{"formula": "Pd₆La₂AsP", "sg": "Pmmn", "xc": "r2SCAN meta-GGA", "ΔE_f [eV atom⁻¹]": -0.89}
{"formula": "Ti₃HfCN₃", "sg": "Pm3̄m", "xc": "r2SCAN meta-GGA", "number of electrons in occupied 5d states per Hf atom": 2.3, "centre of gravity of the occupied Hf 5d states with respect to the Fermi energy [eV]": -5.19, "number of electrons in occupied 3d states per Ti atom": 2.5, "centre of gravity of the occupied Ti 3d states with respect to the Fermi energy [eV]": -3.81, "number of electrons in occupied 2p states per C atom": 3.4, "centre of gravity of the occupied C 2p states with respect to the Fermi energy [eV]": -3.85}